Computed values

Q: What does hybrid DFT (HSE06) give for a neutral missing Sb atom in Au3K3Sb2 in R-3m (periodic cell with 32 atoms) (remark: doubtful)?
A: The net spin magnetisation per cell is 1 μB.

Task: estimate the DFT-LDA result for a neutral missing Li atom in BiLiF6 in R-3 (periodic cell with 32 atoms).
Answer: net spin magnetisation per cell 0.999 μB and highest spin moment of any atom 0.103 μB

Q: What does DFT (PBE) give for Zn-site Cu in ZnMg2S3 in Immm (substitution level 1/5) (remark: doubtful)?
A: The net spin magnetisation per cell is 1 μB and the highest spin moment of any atom is 0.360 μB.

Q: What does DFT (PBE) give for Sb-site Te in ordered AlAs0.75Sb0.25 in Pmm2 (substitution level 1/4) (remark: doubtful)?
A: The net spin magnetisation per cell is 0.054 μB and the highest spin moment of any atom is 0.006 μB.